{"compound": "KSr₂Ni₃N₃", "space_group": "#47", "method": "r2SCAN, from the Fermi surface", "mean plasma frequency [eV]": 4.55}
{"compound": "LiIO₃", "space_group": "#33", "method": "at 0 K, r2SCAN", "largest clamped Pockels coefficient r [pm/V]": 6.60, "clamped n³r over the permittivity along the field in the best direction [pm/V]": 6.67, "largest clamped n³r [pm/V]": 35.8}
{"compound": "LiSbS₂", "space_group": "#9", "method": "a calculation of effective masses (r2SCAN on HSE06's structure, without spin-orbit coupling)", "hole mass in the lightest direction [mₑ]": 0.27, "hole mass in the heaviest direction [mₑ]": 0.57, "holes' distance to the next band at their edge [eV]": 0.75, "electrons' least distance to the next band, among the states near their edge [eV]": 1.35, "holes' least distance to the next band, among the states near their edge [eV]": 0.62, "mean mass of the heavier carrier in r2SCAN [mₑ]": 0.33}
{"compound": "Cd₇In₂Te₁₀", "space_group": "#5", "method": "HSE06+D3", "theoretical least direct gap [eV]": 1.65, "density [g/cm³]": 5.98}